Computed values

[HSE] rutile SnO2 (P42/mnm), Cr on Sn's site, charge +1, spin 1/2, about D2h symmetry, nucleus: Sn with 6 O at 2.04 to 2.12 Å, 3.17 Å from the atom with the most spin, mean of 2 alike (remark: the ground state is unsure; the isotropic part lacks core polarization): smallest-magnitude principal value of the ¹¹⁹Sn hyperfine tensor = -359 MHz, ¹¹⁹Sn hyperfine A-tensor eigenvalue with the second-largest absolute value = -361 MHz, largest-magnitude principal value of the ¹¹⁹Sn hyperfine tensor = -393 MHz